DFT results

Ca2W2O7 (I41/a, No. 88) / r2SCAN+U / theoretical electronic band gap 0.88 eV
BiMoO3(01-12) slab (R3c, No. 161) / r2SCAN+rVV10 / surface energy σ 1.01 J/m2
PrZn3WN5 (Ima2, No. 46) / DFT (r2SCAN) / mass density 7.44 g/cm^3 / decomposition energy (negative if stable) 13 meV atom⁻¹
Hg2Te (P3m1) / PET-MAD, harmonic, on a structure that the potential relaxed and DFT didn't / lowest zone-center optical phonon frequency (MLIP, imaginary shown as negative) 2 cm^-1 / highest Γ-point phonon frequency without LO-TO splitting (machine-learning potential) 134 cm^-1 / lowest vibrational wavenumber among modes that double the unit cell (machine-learned force field, negative when imaginary) 1 cm^-1 / highest phonon frequency from a machine-learned interatomic potential 147 cm^-1